DFT results

[r2SCAN] scandium monogermanide (Immm): nearest neighbours (Sc–Ge) = 2.74 Å
[r2SCAN] Ag2Au4In3 (C2/m): shear modulus = 18.5 GPa, Young's modulus = 51.8 GPa, Poisson ratio = 0.40, density = 12.4 g/cm³, hydrostatic bulk modulus = 83.0 GPa, universal anisotropy index = 4.0
[r2SCAN] Ti2Co3 (I4/mmm): absorption of a small sphere in water (400 to 700 nm) = 8.1 μm²/μm³, absorption of a small sphere in water (700 to 1350 nm) = 5.1 μm²/μm³
[r2SCAN] Ru5RhGa6 (Immm): resistivity times mean free path along worst axis = 9.35 ×10⁻¹⁶ Ω m², spin polarisation of current = -1 %
[r2SCAN] BaRuSbO6 (P312): nearest neighbours (Ru–O) = 1.96 Å, nearest neighbours (Sb–O) = 2.00 Å, nearest neighbours (Ba–O) = 2.70 Å
[r2SCAN] Ti2CrGe6 (C222): nearest neighbours (Cr–Ge) = 2.63 Å, nearest neighbours (Ge–Ge) = 2.64 Å, nearest neighbours (Ti–Ge) = 2.64 Å
[r2SCAN] UAl (Pmma): formation energy = -0.20 eV/atom
[r²SCAN+SOC] RbK2AlP2 (Ibam): valence spin splitting = 0.00 meV, valence spin splitting coefficient α = 0.00 eV Å, conduction spin splitting = 0.00 meV, conduction spin splitting coefficient α = 0.00 eV Å
[r2SCAN] YbTiSbO6 (P312): magnetisation = 0.11 T
[r2SCAN] KEuCu2F8 (I422): formation energy = -2.77 eV/atom
[r2SCAN] Ca2PtGe (P21/m): interband ε2 (0.5 eV) = 29, interband ε2 (0.75 eV) = 17, interband ε2 (1 eV) = 19, interband ε2 (1.25 eV) = 24, interband ε2 (1.5 eV) = 21, interband ε2 (2 eV) = 9.0
[r²SCAN+U] Tl3Mg2CoF9 (P-3m1): Curie Weiss temperature = -1.7 K
[r²SCAN shifted to the HSE06 gap] Hf2ON2 (P1): onset of direct absorption at 1 per μm = 3.74 eV, computed onset above band gap = 0.61 eV, onset of direct absorption at 10 per μm = 4.24 eV, direct absorption at 589 nm = 0.00 per μm, efficiency of an ideal solar cell 0.5 μm thick by direct absorption = 0.8 %
[r2SCAN] Sc6Se5S (C2/m): absorption of a small sphere in water (400 to 700 nm) = 30 μm²/μm³, absorption of a small sphere in water (700 to 1350 nm) = 6.7 μm²/μm³
[r2SCAN] SrCaZn2Ga2 (P-3m1): field gradient Vzz (Sr) = -2.09 ×10²¹ V/m², field gradient's asymmetry (Sr) = 0.00, quadrupole coupling size (Sr) = 15.4 MHz, highest NQR line (Sr) = 2.57 MHz, field gradient Vzz (Ca) = 1.29 ×10²¹ V/m², field gradient's asymmetry (Ca) = 0.00
[r2SCAN] Ti5WSn2 (I4/mmm): interband ε2 (0.5 eV) = 51, interband ε2 (0.75 eV) = 37, interband ε2 (1 eV) = 30, interband ε2 (1.25 eV) = 27, interband ε2 (1.5 eV) = 27, interband ε2 (2 eV) = 20
[r2SCAN] Mg3Pt5 (Cmmm): states at Fermi level with spin-orbit coupling = 0.50 per eV per atom, cohesive energy with spin-orbit coupling = 4.59 eV/atom
[r²SCAN+rVV10] NdUH2Br4 (P-6m2): distance to the next valence band of its spin = 0.01 eV
[r2SCAN] Sc2Rh5SnGe2 (P4/mbm): formation energy = -0.82 eV/atom
[r2SCAN] MgCu4Ga (F-43m): electrons per atom (filled shells, Cu 3d) = 9.8, band centre from the Fermi level (filled shells, Cu 3d) = -3.08 eV, electrons per atom (filled shells, Ga 4s) = 1.5, band centre from the Fermi level (filled shells, Ga 4s) = -6.26 eV, electrons per atom (filled shells, Ga 4p) = 3.0, band centre from the Fermi level (filled shells, Ga 4p) = -3.28 eV
[r2SCAN] MgCuAu14 (P4/mmm): interband ε2 (0.5 eV) = 62, interband ε2 (0.75 eV) = 23, interband ε2 (1 eV) = 11, interband ε2 (1.25 eV) = 5.9, interband ε2 (1.5 eV) = 3.5, interband ε2 (2 eV) = 3.1
[r2SCAN] MgZnGa6 (P4/mmm): mean Bader basin volume (Mg) = 8.8 Å³, mean Bader basin volume (Zn) = 15.9 Å³, mean Bader basin volume (Ga) = 20.7 Å³
[r2SCAN] ZrTi5 (P-62m): width of hyperbolic range = 0.00 eV, mean interband ε2 from 800 to 2500 nm = 44
[r2SCAN] Ag3PO4 (P-43n): mean electron effective mass = 0.41 m_e